Calculated properties

Dy2CuB8O16 (space group P21/c)
functional: HSE06 hybrid DFT
remark: 4f levels left out
calculated band gap: 4.6 eV

SrAg4Au2 (space group Cmmm)
functional: r2SCAN meta-GGA
bulk modulus: 79 GPa